Computed values

Formula & Symmetry & System & Functional & Result & lab value \\
\hline
chalcopyrite cadmium tin diphosphide & I-42d & Se at the Sn position (SeSn), 1 out of 8 & MS1 & calculated width of the largest electronic gap close to E$_{F}$ 0.470 eV; calculated HOMO-LUMO energy gap ΔE$_{HL}$ 0.470 eV & undoped CdSnP2 (chalcopyrite, I-42d): band gap 1.17 eV \\
A15 Ta$_{3}$Sn & - & As at the Sn position (AsSn), 1 out of 8 & TM & N(E) within ~0.4 eV of E$_{F}$ 0.909 states/eV per atom & - \\
Y$_{6}$BSe$_{3}$S$_{2}$ (010) surface & C2/m & 17.6 Å slab & DFT-PBEsol & N(E) within ~0.2 eV of E$_{F}$ 0.393 states/eV per atom & - \\
Ag$_{2}$MnSnS$_{4}$ & I-4 & Pb at the Sn position (PbSn), 1 out of 4 & GW (G0W0 from r2SCAN) & calculated width of the largest electronic gap close to E$_{F}$ 0.763 eV; calculated HOMO-LUMO energy gap ΔE$_{HL}$ 0.763 eV & undoped Ag2MnSnS4 (monoclinic): band gap 2.0 eV \\